crystal; space group; system; theory; remark; result; expt.
HgZn3S4; P3m1, no. 156; (0001) in-plane biaxial strain of -1.5%; GGA-PBE; -; "direction-averaged hole mass mh (harmonic mean) 0.422 m0; strain energy 3.929 meV per atom; mean in-plane stress (negative in compression) -1.812 GPa"; -
Pb4SSe3; Imm2, no. 44; -; LDA; -; direction-averaged hole mass mh (harmonic mean) 0.202 m0; -
SrMgHfZrO6; Pmm2; -; GGA-PBE; doubtful; direction-averaged hole mass mh (harmonic mean) 1.876 m0; -
InGa3Se3S; P3m1, no. 156; +2.25% equibiaxial strain in (0001), other strain components zero; PBE+D3(BJ); -; "direction-averaged hole mass mh (harmonic mean) 0.206 m0; strain energy 7.836 meV per atom; mean in-plane stress (negative in compression) 2.256 GPa"; -
InAl2AsP2; Cm, no. 8; -; r²SCAN; -; direction-averaged hole mass mh (harmonic mean) 0.291 m0; -
Hf2SnGeO8; Cmmm, no. 65; (010) in-plane biaxial strain of -1.5%; GGA-PBEsol; -; "direction-averaged hole mass mh (harmonic mean) 1.710 m0; strain energy 10.89 meV per atom; mean in-plane stress (negative in compression) -9.956 GPa"; -
SnGe5N8; F-43m, no. 216; uniaxial strain ∥ [001]: +0.8%; GLLB-SC; doubtful; direction-averaged hole mass mh (harmonic mean) 0.959 m0; -
beta-gallium selenide; P6_3/mmc, no. 194; -; LDA; -; direction-averaged hole mass mh (harmonic mean) 0.195 m0; hole mass 0.2 m_e (hexagonal, along c)